Compound  Symmetry  Method  K_0 [GPa]
Sr₂Ba₄N₃H₃  C2/m, #12  HSE  35